Calculated properties

Within SCAN+rVV10, Cs₄Cu₂AuAg (Pmm2, #25) (remark: doubtful: it includes the strain energy of another functional's geometry) is found to have an E_mix (ref. Cs₄Au₃Ag and Cs₄Cu₃Ag, both Pmm2) of -15.00 meV per atom.